| crystal | case | functional | remark | result |
|---|---|---|---|---|
| polar Pca2₁ phase of ZrO<sub>2</sub> with 6.25 cat.% Dy and compensating vacancies on 1.56% of O sites | no applied stress, one quasirandom Zr<sub>30</sub>Dy<sub>2</sub>O<sub>63</sub> supercell, single-domain homogeneous reversal, Pbcm-mediated, O crossing from one side of the cation planes to the other | LDA | not checked against measurements | activation barrier for ferroelectric switching 132.8 meV per formula unit; energy offset of the reversed-polarization state from the starting state, without dopant migration 2.3 meV per formula unit; P<sub>s</sub> along c (ΔP/2) 66.6 μC/cm² |
| B-doped wurtzite AlN with B on 2.08% of cation sites | zero stress, single Al<sub>47</sub>BN<sub>48</sub> SQS, homogeneous polarization switching via the nonpolar h-BN-like phase | PBEsol | not checked against measurements | activation barrier for ferroelectric switching 207.3 meV per formula unit; energy offset of the reversed-polarization state from the starting state, without dopant migration 0.0 meV per formula unit |
| Lu-doped wurtzite GaN with Lu on 16.7% of cation sites | (0001) film, ε<sub>xx</sub> = ε<sub>yy</sub> = -2%, single SQS cell (Ga<sub>40</sub>Lu<sub>8</sub>N<sub>48</sub>), lowest unconstrained switching pathway found, 48 f.u. switched | PBEsol | not checked against measurements | activation barrier for ferroelectric switching 99.4 meV per formula unit |
| polar orthorhombic ZrO<sub>2</sub> whose cation sites are 6.25% La and 3.12% Ge, with 1.56% of the O sites vacant to compensate | no applied stress, one quasirandom Zr<sub>29</sub>La<sub>2</sub>GeO<sub>63</sub> supercell, single-domain homogeneous reversal, Pbcm-mediated, O crossing from one side of the cation planes to the other | HSE06 on r²SCAN+rVV10 geometries | not checked against measurements | activation barrier for ferroelectric switching 157.7 meV per formula unit |